Calculated properties

CsK2F3 (P-3m1) | r2SCAN meta-GGA | electric field gradient Vzz at Cs -10.3 ×10²¹ V/m² | electric field gradient asymmetry η at the cesium nucleus 0.00 | Cs NQCC (absolute value) 0.852 MHz | highest-frequency Cs NQR line 0.183 MHz | electric field gradient Vzz at K 1.12 ×10²¹ V/m² | electric field gradient asymmetry η at the potassium nucleus 0.00